DFT results

| crystal | symmetry | system | functional | remark | minimum principal component of the elastic dipole tensor for q = 0 (positive = expansive) [eV] | intermediate principal elastic dipole component, charge 0 (sign convention: positive = expansive) [eV] | largest eigenvalue of the defect force-dipole tensor at charge 0 (positive when the defect expands the lattice) [eV] |
|---|---|---|---|---|---|---|---|
| ordered Hf0.5Zr0.5O2 | Pc | La_{Zr}–Sc_{Hf} complex, chemically ordered alloy, most stable configuration at every charge state | hybrid DFT (HSE06) | not checked against measurements | 13.0 | 16.7 | 23.2 |